Computed values

At the DFT-HSE06 level, LaLuAl2O6 [R32] (same cell size and shape as LaScAl2O6) shows a calculated electronic band gap of 6.60 eV.
According to DFT-PBEsol, HfSnGe2O8 [Cmm2] (biaxially strained by +1.5% in the (001) plane) has a calculated electronic band gap of 1.64 eV.